{"compound": "Mg₂Zn₂S₃Te", "space_group": "Cm", "method": "PET-MAD-S 1.6 (machine-learned potential)", "isotropic shear modulus μ (Hill approximation) [GPa]": 24.10, "E_Hill [GPa]": 63.36, "Poisson's ratio (Voigt–Reuss–Hill average)": 0.315, "longitudinal wave speed cL in a polycrystal [km/s]": 4.978, "polycrystalline transverse sound velocity [km/s]": 2.588, "elastic Debye temperature θD [K]": 302.1}
{"compound": "Zr₅SeS₃", "space_group": "Cm", "method": "MACE-MPA-0 (machine-learned potential)", "isotropic shear modulus μ (Hill approximation) [GPa]": 34.19, "E_Hill [GPa]": 89.92, "largest normal-mode wavenumber at the simulation cell's Brillouin-zone center [cm^-1]": 275.9, "energy of mixing ΔE_mix (reference states: Zr₅Se₄ and Zr₅S₄, both in space group I4/m) [meV/atom]": 7.482, "Poisson's ratio (Voigt–Reuss–Hill average)": 0.315, "longitudinal wave speed cL in a polycrystal [km/s]": 4.771}
{"compound": "Ag5Al6", "space_group": "C2/m", "method": "PET-OMat-S (machine-learned potential)", "isotropic shear modulus μ (Hill approximation) [GPa]": 22.88, "E_Hill [GPa]": 62.98, "Poisson's ratio (Voigt–Reuss–Hill average)": 0.376, "longitudinal wave speed cL in a polycrystal [km/s]": 4.288, "polycrystalline transverse sound velocity [km/s]": 1.911, "elastic Debye temperature θD [K]": 250.2}
{"compound": "Sr2Ir3Rh", "space_group": "R-3m", "method": "PET-MAD-S 1.6 (machine-learned potential)", "isotropic shear modulus μ (Hill approximation) [GPa]": 47.40, "E_Hill [GPa]": 127.8, "elastic modulus C11 [GPa]": 205.3, "elastic modulus C12 [GPa]": 130.9, "elastic modulus C13 [GPa]": 92.62, "elastic modulus C33 [GPa]": 223.6}